Calculated properties

Formula	Symmetry	Case	experiment	Functional	Result
fergusonite lutetium orthotantalate	C2/c	-1% biaxial strain in the (001) plane	-	HSE06	calculated minimum direct energy gap 5.746 eV; hole effective mass (harmonic mean over directions) 1.693 mₑ; strain energy per atom 2.154 meV/atom; avg. in-plane stress (+ = tension) -2.853 GPa
α-Bi2SeO5	Aem2	+1.8% shear strain between [001] and [100]	-	DD-RSH-CAM	calculated minimum direct energy gap 4.971 eV
GaBN2	P3m1	-	-	MVS	calculated minimum direct energy gap 3.878 eV
thortveitite-type indium digermanate	C2/m	-	band gap 4.43 eV	HSE06	calculated minimum direct energy gap 3.901 eV
Sc2GeO4	Fd-3m	at 12 GPa	-	HSE06	calculated minimum direct energy gap 3.358 eV
BeCaO2	I-42d	+1.5% biaxial strain in the (001) plane	-	vdW-DF3-opt1	calculated minimum direct energy gap 4.637 eV
K2TlPO4	Imm2	+1.5% biaxial strain in the (001) plane	-	DD-RSH-CAM	calculated minimum direct energy gap 6.815 eV
barium bismuth tantalate (BaBi2Ta2O9)	I4/mmm	-	-	HSE06	calculated minimum direct energy gap 3.887 eV; median optical transition energy E_med 7.967 eV